compound & case & functional & relative energy of the rutile phase in the random-phase approximation [meV per atom] & abs(E_RPA − E_RPA(rutile-type)) [meV per atom] \\
\hline
β-SrBr2 & type: rutile & the RPA on a second structure type (on r²SCAN's orbitals) & 36 & 36 \\